DFT results

Compound; Symmetry; Method; Atomic volume [A^3/atom]
Ba₂Au₃Ge; Pmm2; BLYP; 30.2